DFT results

Nb2Ge (I4/mmm); r2SCAN; ΔEf -0.43 eV per atom
Y2Au2In (P4/mbm); r2SCAN; Fermi-level density of states g(EF) in the presence of SOC 0.65 per eV per atom
orthorhombic Sc3ZrP4 (Cmmm); r2SCAN; Sc 3d contribution to N(EF) in states per eV per Sc atom 0.26; Zr 4d contribution to N(EF) in states per eV per Zr atom 0.48; P 3p contribution to N(EF) in states per eV per P atom 0.080
monoclinic MnNbO4 (P2/c); r2SCAN+U; theoretical smallest valence-to-conduction band separation at the same k-point 0.80 eV
monoclinic ordered PdGe0.75Si0.25 (Pm); r2SCAN; plasma frequency 5.07 eV; Fermi velocity vF (rms) 7.91 ×10⁵ m/s; interconnect figure of merit ρλ 15.7 ×10⁻¹⁶ Ω m²; plasma frequency along the direction where it is lowest 4.62 eV; plasma frequency along the direction where it is highest 5.48 eV; best-axis ρλ 13.1 ×10⁻¹⁶ Ω m²
monoclinic Sr2Ru2Si2B (C2/m); r2SCAN; first-neighbor distance r(Ru–B) 1.95 angstrom; first-neighbor distance r(Ru–Si) 2.36 angstrom; first-neighbor distance r(Sr–B) 2.93 angstrom
monoclinic I2O5 (P21/c); r2SCAN; in-plane me* 0.84 m₀; electron DOS effective mass 1.7 m₀; Nc at 300 K 5.4e+19 cm^-3; energy difference between the first and second conduction bands 0.13 eV; effective hole mass 4.5 m₀; effective hole mass in the layer plane 3.5 m₀
orthorhombic Ti3MoIr2 (Cmmm); r2SCAN; plasma frequency 3.43 eV; Fermi velocity vF (rms) 4.33 ×10⁵ m/s; interconnect figure of merit ρλ 19.9 ×10⁻¹⁶ Ω m²; plasma frequency along the direction where it is lowest 3.00 eV; plasma frequency along the direction where it is highest 3.84 eV; best-axis ρλ 15.0 ×10⁻¹⁶ Ω m²
triclinic NaCmBr4 (P-1); r2SCAN+rVV10; theoretical band gap in the presence of spin-orbit coupling 2.98 eV
orthorhombic Ti11Ni4Ga9 (Cmmm); r2SCAN; electron occupation of the 4p subshell per gallium atom 2.5; band center ε_4p − EF of occupied Ga states -3.30 eV
monoclinic Hf3Co2Pd2As4 (Pm); r2SCAN; DOS(EF) 0.43 per eV per atom
orthorhombic Co2Ni5Cu (Immm); r2SCAN; reflectance (λ = 450 nm) 64 %; reflectance (λ = 550 nm) 68 %; reflectance (λ = 633 nm) 69 %; reflectance (λ = 650 nm) 70 %
BiNiNpO6 (P-31c); r2SCAN+U; electron DOS effective mass 38 m₀; Nc at 300 K 5.8e+21 cm^-3; splitting between the lowest CB and the next like-spin CB 0.00 eV; effective hole mass 1.7 m₀; mdh* 2.1 m₀; effective density of states in the valence band at 300 K 7.5e+19 cm^-3
tetragonal CoNi3 (I4/mmm); r2SCAN; electron occupation of the 3d subshell per cobalt atom 7.7; band center ε_3d − EF of occupied Co states -2.85 eV; electron occupation of the 3d subshell per nickel atom 8.8; band center ε_3d − EF of occupied Ni states -2.42 eV
Rb2NaEuF6 (I4/m); r2SCAN; electron occupation of the 4p subshell per rubidium atom 5.9; centroid of the occupied Rb 4p PDOS (E_VBM = 0) -8.87 eV; electron occupation of the 5d subshell per europium atom 1.1; centroid of the occupied Eu 5d PDOS (E_VBM = 0) -3.25 eV; electron occupation of the 4f subshell per europium atom 6.1; centroid of the occupied Eu 4f PDOS (E_VBM = 0) -0.70 eV
cubic YAu5 (F-43m); r2SCAN; Fermi-level density of states g(EF) in the presence of SOC 0.48 per eV per atom